Simulation summary

Calculations on CdZnTe2 (I-42d) with PET-MAD-S 1.6 (machine-learned potential) yield a formation energy of -0.59 eV per atom.

With r2SCAN meta-GGA, we obtain for Ti6Al2O (P-3m1) a formation energy of -0.93 eV per atom.

With DFT-LDA, we obtain for NaLiRb2S2 (C2) a formation energy of -1.14 eV per atom.

With rev-vdW-DF2, we obtain for Ba2Ag5BiSe6 (C2/m) (remark: doubtful: it includes the strain energy of another functional's geometry) a formation energy of -0.71 eV per atom.

Calculations on anorpiment (As2S3) with DFT-LDA (remark: doubtful: it includes the strain energy of another functional's geometry) yield a formation energy of -0.15 eV per atom. As measured, As2S3 (α, orpiment, P21/c) has a formation enthalpy of -85.8 kJ/mol, or -0.178 eV/atom (298.15 K).

With TM, we obtain for Ca6SnS8 (Fm-3m) a formation energy of -1.93 eV per atom.

With DFT (PBEsol), we obtain for SrCaLa2Rh (P4/mmm) a formation energy of -0.25 eV per atom.

With PET-MAD-S 1.6 (machine-learned potential), we obtain for CaCd2ZnSe4 (R3m) a formation energy of -1.05 eV per atom.

Calculations on SrPd (R-3m) with r2SCAN+SOC yield a formation energy of -0.50 eV per atom.

With HSE06 hybrid DFT, we obtain for NiCuIn4 (I422) (remark: doubtful: it includes the strain energy of another functional's geometry) a formation energy of -0.11 eV per atom.

Calculations on Pb2ZrTaO6 (R3m) with rSCAN yield a formation energy of -2.53 eV per atom.

With r2SCAN+D3(BJ), we obtain for Lu4N2Te2Se (C2/m) a formation energy of -1.87 eV per atom.

Calculations on W2GeSi3 (P4/mmm) with r2SCAN meta-GGA yield a formation energy of -0.18 eV per atom.

With DFT (PBEsol), we obtain for Rb2SeI6 (Fm-3m) a formation energy of -0.91 eV per atom.

Calculations on NaLiAg2HfS4 (P-42m) with MACE-MPA-0 (machine-learned potential) yield a formation energy of -0.97 eV per atom.

Calculations on Ba2GeO4 (Fddd) with DFT (PBEsol) yield a formation energy of -2.51 eV per atom.

With DFT (PBEsol), we obtain for Al2Se2Te (I4_1md) a formation energy of -0.69 eV per atom.

With AM05, we obtain for GaPTe2 (R-3m) a formation energy of 0.03 eV per atom.

Calculations on RbNaPdC2 (P3m1) with r2SCAN meta-GGA yield a formation energy of -0.02 eV per atom.

Calculations on NiZnSi (P4_2/mmc) with DFT (PBEsol) yield a formation energy of -0.20 eV per atom.

With r2SCAN meta-GGA, we obtain for Zr2VGaN (Cmc2_1) a formation energy of -0.96 eV per atom.

Calculations on ZrNb2Si2C5 (R3m) with r2SCAN-L yield a formation energy of -0.01 eV per atom.

With DFT-LDA, we obtain for Nb8CuAg3 (I4mm) (remark: doubtful: it includes the strain energy of another functional's geometry) a formation energy of 0.11 eV per atom.

With r2SCAN meta-GGA, we obtain for Sn7STe6 (R-3m) a formation energy of -0.27 eV per atom.

Calculations on MoSi2-type Au2Al with DFT-LDA yield a formation energy of -0.38 eV per atom. Experimentally, Au2Al (γ) has a formation enthalpy of -104.7 kJ/mol.

With DFT (PBEsol), we obtain for CaNiGa2 (Cmcm) a formation energy of -0.53 eV per atom.

With SCAN+rVV10, we obtain for SrGe2Cl6 (C2/m) a formation energy of -1.52 eV per atom.

With DFT (PBEsol), we obtain for Na3CdF6 (R3) a formation energy of -2.25 eV per atom.

With HSE06 hybrid DFT, we obtain for BaRhSnGe2 (I4mm) a formation energy of -0.62 eV per atom.

Calculations on BaRuCdH6 (Cm) with DFT (PBEsol) yield a formation energy of -0.31 eV per atom.

Calculations on K2ThPbSeS3 (Pm) with PET-OMat-S (machine-learned potential) yield a formation energy of -1.41 eV per atom.

With DFT (PBEsol), we obtain for Y4Sb3As (Pm-3m) a formation energy of -1.27 eV per atom.